Computed values

Within r²SCAN with HSE06 band edges, substitutional La on the Ca site in Ca3MgO4 (Cmmm) (site 2a at 0 0 0, in the growth that favours it most) (remark: further charges may be stable) is found to have a formation energy with Fermi level at valence band top (charge +1) of -3.38 eV.

Substitutional Al on the Si site in monoclinic Ba2MgSi2O7 (in the growth that favours it most) was studied in r²SCAN with HSE06 band edges (remark: further charges may be stable), where its formation energy with Fermi level at valence band top (charge +1) equals 1.77 eV, its formation energy with Fermi level at valence band top (charge 0) equals 1.60 eV and its formation energy with Fermi level at valence band top (charge -1) equals 3.46 eV.

A N vacancy in LiBa2ReN4 (P21/m) (site 2e at 0.37 0.25 0.03, in the growth that favours it most) was studied in r²SCAN with HSE06 band edges (remark: further charges may be stable), where its formation energy with Fermi level at valence band top (charge +1) equals -1.99 eV.

Within r²SCAN with HSE06 band edges, P on As's site in ZnSnAsP (I212121) (in the growth that favours it most) is found to have a formation energy with Fermi level at valence band top (charge 0) of -0.04 eV.

Substitutional Al on the Zr site in ZrSnS3 (Pnma) (in the growth that favours it most) was studied in r²SCAN+rVV10 with HSE06 band edges, where its formation energy with Fermi level at valence band top (charge +1) equals 1.40 eV, its formation energy with Fermi level at valence band top (charge 0) equals 1.26 eV and its formation energy with Fermi level at valence band top (charge -1) equals 1.28 eV.

Within r²SCAN+rVV10 with HSE06 band edges, an Y vacancy in Y2TeSe2 (Immm) (in the growth that favours it most) is found to have a formation energy with Fermi level at valence band top (charge +3) of 2.26 eV, a formation energy with Fermi level at valence band top (charge +2) of 2.53 eV, a formation energy with Fermi level at valence band top (charge +1) of 2.83 eV, a formation energy with Fermi level at valence band top (charge 0) of 4.04 eV, a formation energy with Fermi level at valence band top (charge -1) of 4.69 eV and a formation energy with Fermi level at valence band top (charge -2) of 5.04 eV.

Interstitial H in Ca4TiN4 (P-1) (in the growth that favours it most) was studied in r²SCAN with HSE06 band edges (remark: further charges may be stable), where its formation energy with Fermi level at valence band top (charge +1) equals -0.82 eV and its formation energy with Fermi level at valence band top (charge -1) equals 1.99 eV.

Within r²SCAN with HSE06 band edges, an O vacancy in Ag2ScInO4 (P-3m1) (site 2d at 1/3 2/3 0.08, in equilibrium with the phases into which the crystal would decompose) (remark: further charges may be stable) is found to have a formation energy with Fermi level at valence band top (charge +2) of 1.54 eV, a formation energy with Fermi level at valence band top (charge +1) of 2.48 eV and a formation energy with Fermi level at valence band top (charge 0) of 4.03 eV.

An O vacancy in Y3InO6 (R-3) (site 18f at 0.03 0.21 0.4, in the growth that favours it most) was studied in r²SCAN with HSE06 band edges (remark: further charges may be stable), where its formation energy with Fermi level at valence band top (charge +2) equals -3.31 eV, its formation energy with Fermi level at valence band top (charge +1) equals -0.53 eV and its formation energy with Fermi level at valence band top (charge 0) equals 2.53 eV.

An O vacancy in Pb5Zr4TiO15 (Cm) (site 4b at 0.16 0.24 0.12, in the growth that favours it most) was studied in r²SCAN with HSE06 band edges (remark: further charges may be stable), where its formation energy with Fermi level at valence band top (charge +2) equals -3.12 eV, its formation energy with Fermi level at valence band top (charge +1) equals -0.03 eV and its formation energy with Fermi level at valence band top (charge 0) equals 2.88 eV.

Substitutional Sn on the Sb site in wurtzite AlSb (in the growth that favours it most) was studied in r²SCAN+rVV10 with HSE06 band edges, where its formation energy with Fermi level at valence band top (charge -1) equals 1.18 eV.

F on S's site in chalcopyrite AgInS2 (I-42d) (in the growth that favours it most) was studied in r²SCAN with HSE06 band edges, where its formation energy with Fermi level at valence band top (charge +1) equals 0.04 eV, its formation energy with Fermi level at valence band top (charge 0) equals 1.49 eV and its formation energy with Fermi level at valence band top (charge -1) equals 3.05 eV.